Compound & Case & Method & Remark & Harmonic-oscillator adsorption free energy at 10 Pa, 200 °C [eV] & Harmonic-oscillator adsorption free energy at 10 Pa, 300 °C [eV] & Harmonic-oscillator adsorption free energy at 10 Pa, 400 °C [eV] \\
\hline
F(ads) on RuAl(110), Al/Ru-terminated & - & rev-vdW-DF2 & this method missed its lab check on binding energies & -3.79 & -3.59 & -3.39 \\
HF on Al/Cu-terminated θ-CuAl$_2$(101) & - & RPBE//rev-vdW-DF2 & the same calculation in rev-vdW-DF2 missed its lab check on binding energies & 0.88 & 1.07 & 1.26 \\
surface-bound cyclohexa-1,3-diene on the (100) facet of Ir & chd: 1,3-cyclohexadiene & r²SCAN+rVV10//rev-vdW-DF2 & the same calculation in rev-vdW-DF2 missed its lab check on binding energies & -2.01 & -1.72 & -1.43 \\
Al(hfac)I2 adsorbed on Al/Cu-terminated η2-CuAl(001) (axes b < c < a) & hfac: hexafluoroacetylacetonate & r²SCAN+rVV10//rev-vdW-DF2 & the same calculation in rev-vdW-DF2 missed its lab check on binding energies & -1.68 & -1.36 & -1.05 \\